DFT results

We ran r²SCAN on zirconium replacing silicon neighboring an oxygen interstitial in α-quartz silicon(IV) oxide (q = -2, point group C1) (remark: further local modes may be missing) and found that its O-Si bond distance at the defect site is 1.700 Å and its net integrated spin magnetization is 0 Bohr magnetons.